First-principles data

Si (elemental silicon), interstitial Cr atom next to a substitutional B impurity, charge +1, spin 2, about Cs symmetry, nucleus: Si with 4 Si at 2.35 to 2.36 Å, 4.81 Å from the atom with the most spin, mean of 3 alike; HSE06 (remark: the isotropic part lacks core polarization); isotropic ²⁹Si hyperfine coupling a: -5.47 MHz; axial ²⁹Si hyperfine coupling b (A∥ = a + 2b): -0.68 MHz
amorphous InGaZnO_x (In/Ga/Zn molar ratio 5/1/6), O atom (neighbours Ga at 1.86 Å (which has 4 O), Zn at 1.96 Å (4 O), In at 2.15 Å (5 O), Zn at 2.29 Å (4 O); 2.83 Å from the defect) at an O vacancy (charge +2; the missing O was bonded to 1 In, 1 Ga and 2 Zn; nearest metals In at 2.2 Å, Zn at 2.6 Å, Zn at 2.8 Å, Ga at 2.9 Å and Zn at 3.0 Å); HSE06 ΔSCF on r2SCAN geometries (remark: not checked against measurements; a learned potential made the glass; the structure isn't a minimum in HSE06; without the cell's charged background, about 0.2 eV higher per unit of positive charge); core-level O 1s binding-energy shift (relative to its element's mean in the defect-free film): 0.78 eV